{"compound": "substitutional nitrogen (N_O) near the interface in an amorphous HfO2-on-InGaZn4O7 stack, both layers amorphous", "system": "distance to interface 2 = 0.8 Å, in a-InGaZn4O7, nearest neighbors 1 × Hf, 1 × In, 2 × Zn", "method": "HSE06", "remark": "one site in one model; this method missed its lab check", "A_iso(14N) of the atom with the highest spin population, q = 0 [MHz]": 22.6}
{"compound": "equilibrium in water between reactants [Ge(C2H4NO2)(OH)4]⁻ + C2H5NO2 and products [Ge(C2H4NO2)2(OH)3]⁻ + H2O", "system": "ligand, in any protonation state: glycinate", "method": "r2SCAN-D4/SMD//B3LYP-D4 with 12 explicit outer waters", "remark": "not checked against measurements, and ωB97M-V/SMD's mean absolute error on binding constants is 2.5 log units", "log K at 25 °C": -5.2}
{"compound": "amorphous Al2O3 with 7.2 F per nm²", "system": "O atom (bonded to C, and to Al of the surface) of intact adsorbed hexafluoroacetylacetone (enol), coverage 0.90 per nm²", "method": "r2SCAN ΔSCF on r2SCAN+rVV10 geometries", "remark": "not checked against measurements; one small patch, and a learned potential made the glass; the surface is metastable, as it has a lower form", "core-level O 1s binding-energy shift relative to O bonded to C in gaseous Hhfac [eV]": 0.45, "initial-state part of the O 1s shift (relative to O bonded to C in gaseous Hhfac) [eV]": 1.19, "final-state part of the O 1s core-level shift relative to O bonded to C in gas-phase Hhfac [eV]": -0.74}
{"compound": "Cu(acac)2 adsorbed on Al-terminated θ-CuAl2(001)", "system": "acac: acetylacetonate", "method": "rev-vdW-DF2", "remark": "the surface itself rearranges", "ΔZPE_ads [eV]": -0.06, "work function change upon adsorption at one adsorbate per 1.83 nm² [eV]": -0.66}
{"compound": "the product complex of the gas-phase ligand exchange MoO2F2 + Al(N(CH3)2)3 → MoO2(N(CH3)2)F + Al(N(CH3)2)2F", "system": "singlet", "method": "ωB97M-V//ωB97X-D3(BJ)", "remark": "not checked against measurements", "enthalpy change from the free reactants at 298 K [kJ/mol]": -265.8}
{"compound": "baddeleyite (ZrO2)", "system": "iridium dopant on a zirconium site, charge -3, atom: Zr with 7 O at 2.09 to 2.29 Å and 1 Ir at 2.68 Å, 2.7 Å from the defect", "method": "r2SCAN", "QTAIM atomic charge of Zr in the ground state [e]": 2.54, "change in Zr Bader charge relative to the perfect crystal [e]": -0.12}
{"compound": "AlN in the wurtzite structure with 4.17% C and 4.17% O anion substitution", "system": "unstressed, Al48C2N44O2 simulation cell, polarization switching of 48 f.u. along the lowest unconstrained path identified", "method": "PBEsol", "remark": "not checked against measurements", "switching barrier Eb [meV per formula unit]": 83.5}
{"compound": "ordered Hf0.5Zr0.5O2", "space_group": "Pc, No. 7", "system": "oxygen vacancy paired with a silicon dopant on a hafnium site, O site, 2 Hf + 2 Zr neighbours at a mean 2.19 Å, net moment 1 μB at charge +1 and 0 μB at charge 0, metastable form at charge 0", "method": "r2SCAN", "remark": "one charge is never the lowest (negative U); the host also self-traps holes; such barriers missed their lab check, and real ones can be far lower", "classical hole-capture energy barrier from the crossing of the configuration-coordinate curves, initial charge 0 [eV]": 2.11, "activation barrier for capture of a hole at charge 0, Marcus model [eV]": 2.26}
{"compound": "HfHCl2 adsorbed on the Hf/N-terminated HfN(100) surface", "method": "rev-vdW-DF2", "remark": "this method missed its lab check", "formation energy relative to Hf(s), HCl(g) and H2(g) [eV]": -4.97}
{"compound": "vitreous As2Se3", "system": "reaction As-Se + HCl → As-Cl + H-Se of one molecule with one As-Se bond, mean of representative bonds, n = 3", "method": "r2SCAN+rVV10", "remark": "barely checked against measurements; a learned potential made the glass; probably about 0.2 eV too low, to judge by coupled cluster on molecules; many such bonds gave no path; at some sites a higher saddle may lie on the way", "barrier height from the molecule's lowest-energy configuration adjacent to the bond [eV]": 0.57}
{"compound": "wurtzite ZnO", "space_group": "P63mc", "system": "Ir on Zn's site", "method": "r2SCAN", "remark": "this charge state isn't settled", "closest iridium–oxygen distance, charge state +1 [Å]": 2.02, "Δr(Ir) from the lattice site, q = +1 [Å]": 0.36}
{"compound": "reactant complex of the gas-phase abstraction Ru(MeCp)2 + O → Ru(cyclo[C(CH2)CHCHCHCH])(MeCp) + OH", "system": "spin multiplicity 3", "method": "ωB97M-V//ωB97X-D3(BJ)", "remark": "not checked against measurements", "enthalpy change from the free reactants at 298 K [kJ/mol]": -32.8}
{"compound": "pre-reaction complex of the gas-phase oxidative addition Pt(CH3)2 + PH3 → PtH(CH3)2(PH2)", "system": "2S+1 = 1", "method": "PW6B95-D3(BJ)//ωB97X-D3(BJ)", "remark": "not checked against measurements; strong spin-orbit coupling is left out", "enthalpy change from the free reactants at 298 K [kJ/mol]": -112.9}
{"compound": "indium zinc oxide (amorphous, 5 In per 1 Zn)", "system": "O atom (bonded to 4 In; 2.78 Å from the defect) at an O vacancy (charge 0; the missing O was bonded to 3 In and 1 Zn; nearest metals In at 2.0 Å, In at 2.2 Å, In at 2.5 Å, Zn at 3.3 Å and In at 3.5 Å)", "method": "r2SCAN", "remark": "not checked against measurements; a learned potential made the glass; it may ionize in a larger cell; with the core hole its sign may differ", "initial-state chemical shift of the O 1s binding energy from its mean in the defect-free film [eV]": 0.16, "initial-state O 1s core-level binding energy shift relative to the same atom in the defect-free structure [eV]": 0.21}
{"compound": "hydroxylated anatase TiO2(001), with 4.7 terminal OH per nm²", "system": "surface Ti atom (bonded to 5 O, and to O of the adsorbate; 1.6 Å below the adsorbate-free surface's top heavy atom; one of 3 alike) beside intact adsorbed Hf(OMe)4, coverage 0.78 per nm²", "method": "PBEsol ΔSCF on r2SCAN+rVV10 geometries", "remark": "its lab check passed, but had no case like this; the real surface's full reconstruction is left out; its calibration, in a metal, may not carry over; less sure for a transition metal in a compound", "binding energy Eb of the titanium 2p3/2 level with respect to the vacuum level of the surface without adsorbates (calibrated to one measured line) [eV]": 462.92}
{"compound": "cubic diamond (C)", "system": "substitutional lithium impurity, total magnetic moment 2 μB for q = -1 and 1 μB for q = -2", "method": "HSE06", "ΔQ (-1/-2) [amu^½ Å]": 0.54, "largest atomic displacement between the -1 and -2 charge states [Å]": 0.14}
{"compound": "indium zinc oxide (amorphous, 1 In per 3 Zn)", "system": "O atom (bonded to 1 In and 3 Zn; 3.28 Å from the defect) (the lower in shift of 2 such) at an O vacancy with one H 3.7 Å away (charge -1; as H on metal; the missing O was bonded to 4 Zn; the metals nearest to the vacant site are Zn at 1.3 Å, Zn at 1.7 Å, Zn at 1.7 Å, Zn at 2.8 Å and In at 3.3 Å)", "method": "r2SCAN", "remark": "not checked against measurements; a learned potential made the glass; it may ionize in a larger cell; metals trap two of the electrons, and in HSE06 such forms are almost never as stable as charge +1; includes a lasting rearrangement of the glass; without the cell's charged background, about 0.2 eV higher per unit of positive charge; with the core hole its sign may differ", "initial-state chemical shift of the O 1s binding energy from its mean in the defect-free film [eV]": -0.46, "initial-state O 1s core-level binding energy shift relative to the same atom in the defect-free structure [eV]": -0.08}
{"compound": "OH-terminated amorphous Ta2O5 (restructured, HCl uptake of 1.6 molecules nm⁻²)", "system": "1.27 nm² surface cell", "method": "r2SCAN+rVV10", "remark": "from a provisional projection; one patch of a glass that a learned potential made; the starting surface has a lower form", "average Cl–Ta ICOHP of added Cl bonded to 1 Ta [eV]": -4.55, "ICOBI bond index of the Cl–Ta bonds, averaged over added Cl with Ta coordination number 1": 0.74}
{"compound": "amorphous oxide with a metal composition of In:Ga:Zn = 2:1:2", "system": "O atom (bonded to 2 In and 1 Zn; 2.71 Å from the defect) at an O vacancy (charge 0; the missing O was bonded to 3 In and 1 Zn; nearest metals In at 1.7 Å, Zn at 1.8 Å, In at 2.1 Å, In at 2.6 Å and Zn at 3.5 Å)", "method": "LAK on r2SCAN geometries", "remark": "such values missed their lab check; a learned potential made the glass", "nuclear quadrupole coupling constant C_Q of ¹⁷O [MHz]": 5.15}
{"compound": "argutite (GeO2)", "system": "ruthenium dopant on a germanium site, charge +1, spin 3/2, about D2h symmetry, nucleus: O with 2 Ge at 1.90 to 1.95 Å and 1 Ru at 1.91 Å, 1.91 Å from the atom with the most spin, mean of 4 alike", "method": "DD-PBE0 on HSE06 geometries", "¹⁷O isotropic hyperfine coupling constant [MHz]": -3.71, "A_dip(¹⁷O) (A∥ = A_iso + 2A_dip) [MHz]": -6.29, "¹⁷O quadrupole coupling constant [MHz]": 6.35, "net spin within the atom's Voronoi cell [electrons]": 0.143}
{"compound": "bixbyite Y2O3(111) fluorinated to 3.1 bridge-bonded F atoms nm⁻²", "system": "C atom (in C5HF6O2; bonded to H and 2 C) of reacted hexafluoroacetylacetone (enol) (split into C5HF6O2 (on Y) and H (on O)), surface coverage 0.52 nm⁻²", "method": "r2SCAN ΔSCF on r2SCAN+rVV10 geometries", "remark": "not checked against measurements; other products may be lower; less sure, as electrons probably drifted into a level that the hole pulls down", "C 1s XPS chemical shift with respect to gaseous hfacH (C bonded to H and 2 C) [eV]": -1.85, "final-state (screening) part of the C 1s shift (relative to C bonded to H and 2 C in gaseous Hhfac) [eV]": -1.21}
{"compound": "α-cristobalite SiO2(101) with 4.9 single silanols per nm²", "system": "reaction O-VO(OiPr)2* + H → O-VO(OiPr)* + iPrOH (ligand's removal by a hydrogen atom; following O-H* + VO(OiPr)3 → O-VO(OiPr)2* + iPrOH; the grafted V is bonded to one O of the surface), 1.63 nm² cell", "method": "transition-state theory on HSE06-D3(BJ)//r2SCAN+rVV10", "remark": "not checked against measurements", "log10 of the reaction rate per free site in s⁻¹ from the gas at 1 Torr and 100 °C": 1.1, "log10 of the reaction rate per free site in s⁻¹ from the gas at 1 Torr and 200 °C": 2.0, "log10 of the reaction rate per free site in s⁻¹ from the gas at 1 Torr and 300 °C": 2.6, "log10 of the reaction rate per free site in s⁻¹ from the gas at 1 Torr and 400 °C": 3.0}
{"compound": "(111) face of silicon whose topmost atoms each carry a single chlorine atom", "system": "surface Si atom (bonded to 3 Si, and to F of the adsorbate; 1.3 Å below the adsorbate-free surface's top heavy atom) beside reacted XeF2 (split into Xe (with no bond to the surface) and 2 × F (on Si)), surface coverage 0.87 nm⁻²", "method": "HSE06 ΔSCF on r2SCAN+rVV10 geometries", "remark": "its lab check passed, but had no case like this; other products may be lower", "binding energy Eb of the silicon 2p3/2 level with respect to the vacuum level of the surface without adsorbates (calibrated to one measured line) [eV]": 105.97, "ΔBE(Si 2p3/2) vs. the substrate peak [eV]": 0.74}
{"compound": "indium zinc oxide (amorphous, 1 In per 2 Zn)", "system": "O atom (bonded to 2 In and 2 Zn at 2.07 to 2.17 Å), pristine, quenched model 7", "method": "LAK on r2SCAN geometries", "remark": "such values missed their lab check; a learned potential made the glass", "nuclear quadrupole coupling constant C_Q of ¹⁷O [MHz]": 2.35}